Crystal	Space group	Case	Method	Remark	Result
magnesium aluminate spinel	-	Sr substitutional on Al	DD-RSH-CAM	this charge state isn't settled	Sr–O nearest-neighbour bond length for charge +3 2.20 Å; strontium displacement from the lattice site in the +3 charge state 0.31 Å
PbZrO3	Pbam	Sr on Zr's site	DD-RSH-CAM	-	Sr–O nearest-neighbour bond length for charge 0 2.35 Å; strontium displacement from the lattice site in the 0 charge state 0.26 Å; Sr–O nearest-neighbour bond length for charge -2 2.30 Å; strontium displacement from the lattice site in the -2 charge state 0.18 Å
cubic scandium oxide	-	Sr substitutional on Sc, site 8a, first coordination shell 6 × O, average site–O distance 2.12 Å	HSE06	-	Sr–O nearest-neighbour bond length for charge +1 2.36 Å; strontium displacement from the lattice site in the +1 charge state 0.01 Å; Sr–O nearest-neighbour bond length for charge -1 2.38 Å; strontium displacement from the lattice site in the -1 charge state 0.01 Å